- La<sub>8</sub>Zn<sub>2</sub>Ga (space group C2/m): DFT-r2SCAN volume 31 Å³/atom
- CaFeV(P<sub>2</sub>O<sub>7</sub>)<sub>2</sub> (space group P1): r2SCAN+U mean Bader charge (Ca) 1.66 e, mean Bader charge (Fe) 2.09 e, mean Bader charge (V) 2.07 e, mean Bader charge (P) 3.88 e, mean Bader charge (O) -1.53 e
- Na<sub>4</sub>H<sub>3</sub>Cl (space group R-3m): DFT-r2SCAN hole mass (in the ab plane) 2.6 m_e, hole mass (along c) 19 m_e
- CaZr<sub>3</sub>N<sub>4</sub> (space group P6<sub>3</sub>/mmc): DFT-r2SCAN (remark: metallic, and in good metals electrons carry most of the heat) bulk over shear modulus 1.49, longitudinal sound speed 8.12 km/s, transverse sound speed 4.84 km/s, mean sound speed 5.36 km/s, Debye temperature 685 K, minimum lattice thermal conductivity 1.8 W/(m K)
- K3Mo2O6F3 (space group P63/mmc): r2SCAN + spin-orbit coupling valence spin splitting 0.00 meV, valence spin splitting coefficient α 0.00 eV Å, conduction spin splitting 0.00 meV, conduction spin splitting coefficient α 0.00 eV Å
- Rb<sub>8</sub>O<sub>3</sub>I<sub>2</sub> (space group C2/m): r2SCAN+rVV10 field gradient Vzz (I) -2.49 ×10²¹ V/m², field gradient's asymmetry (I) 0.54, quadrupole coupling size (I) 41.4 MHz, highest NQR line (I) 11.8 MHz
- Am2Ru2O7 (space group Fd-3m): DFT-HSE06 calculated least direct gap 0.49 eV
- Y<sub>4</sub>NiCu<sub>3</sub> (space group Pmm2): DFT-r2SCAN states at the Fermi level per eV per atom of its element (Y 4d) 0.96, states at the Fermi level per eV per atom of its element (Ni 3d) 0.25, states at the Fermi level per eV per atom of its element (Cu 3d) 0.067